At the a mean-field microkinetic model on r2SCAN+rVV10//rev-vdW-DF2 (worse than guessing on published processes) level, thermal ALD of Rh on Rh(111) from [RhCl(PF3)2]2, then O2, then NH3 (doses: 10 Pa for 2 s then 100 Pa for 10 s then 100 Pa for 10 s, with 5 s purges) (remark: this model missed its lab check; the slab's lower magnetic state isn't used; self-limited growth) shows a net Rh GPC at 300 °C of 4.7 atoms/nm² and a net Rh GPC at 400 °C of 7.6 atoms/nm².